Simulation summary

Co3NiAlSi3 (P1), (101) surface, no spin
functional: DFT-r2SCAN
surface energy: 2.06 J m⁻²